Computed values

## gaseous ReS2, name: rhenium disulfide
CCSD(T)//ωB97X-D3(BJ) results
remark: not checked against measurements; a ground state's spin is unsure
adiabatic ionization potential: 8.33 eV

## 4H-SiC, O–N defect pair (OC–NC), 4H polytype, charge +1, on the C site with 4 Si at 1.89 Å, atom: Si with 1 O at 1.83 Å, 2 C at 1.87 Å and 1 Si at 2.41 Å, 1.8 Å from the defect
HSE06 ΔSCF on r2SCAN geometries results
remark: such values missed their lab check; the frozen core may make Si's shifts 10 to 20% too large
Si 2p XPS chemical shift vs. the equivalent site in the defect-free crystal: 1.02 eV
Si 2p core-level shift with respect to the site-averaged pristine bulk value: 1.04 eV

## polar orthorhombic (Pca21) HfO2 with Ca on 6.25% of the cation sites and compensating vacancies on 3.12% of the O sites, (111) thin film under 0% epitaxial strain, equal biaxial, one Hf30Ca2O62 SQS supercell, single-domain, Cartesian 1 along the longest lattice vector of the polar cell, 3 along +P with fluorite as the zero of polarization
r2SCAN+rVV10 results
remark: not checked against measurements
elastic constant C11: 373 GPa
elastic constant C22: 380 GPa
elastic constant C33: 385 GPa
elastic constant C23: 128 GPa
elastic constant C13: 118 GPa
elastic constant C12: 148 GPa

## InGaZnO4 [P2/m, #10], Ga-site vanadium, cation-ordered structure, total magnetic moment 0 μB for q = +2 and 1 μB for q = +1
HISS + one-dimensional multiphonon theory with HSE06 coupling results
remark: depends on where the coupling is taken; such values missed their lab check badly, and real capture can be far faster
direct MPE hole capture cross section at room temperature (initial charge +1): 5.4e-21 cm²

## the gas-phase dissociation AlMe(dmae) → Al(dmae) + CH3, dmae: 2-dimethylaminoethoxo
ωB97M-V//ωB97X-D3(BJ) results
remark: not checked against measurements
BDE(0 K): 1.67 eV

## entrance-channel complex of the gas-phase PtCl2(CO)2 + SiH2I2 → PtClI(CO)2 + SiH2ClI exchange reaction, total electron spin 0
PW6B95-D3(BJ)//ωB97X-D3(BJ) results
remark: not checked against measurements
ΔH_298 with respect to the isolated reactants: -27.5 kJ mol⁻¹

## hydroxylated monoclinic HfO2(-111), with 2.3 terminal OH and 2.3 bridging OH per nm², band of the bend of OH bonded to two Hf (the 2nd highest in wavenumber of 5 such; 2 modes per cell) at the reacting site after the step O-H* + HfI4 → O-HfI3* + HI, 1.3 nm² cell
r2SCAN+rVV10 results
remark: not checked against measurements; the product may have lower forms
infrared intensity I⊥ (per cell, field perpendicular to the surface plane): 42 km/mol

## elementary step CH3C* → CH2C* + H* at the Al/Rh-terminated (110) surface of RhAl
harmonic transition-state theory on RPBE//rev-vdW-DF2 results
log10 of the forward rate coefficient in s⁻¹ at 200 °C: 3.6
log10 of the forward rate coefficient in s⁻¹ at 300 °C: 5.0
log10 of the forward rate coefficient in s⁻¹ at 400 °C: 6.0
log10 of the reverse rate constant in s⁻¹ at 300 °C, per site at unit coverages: 7.0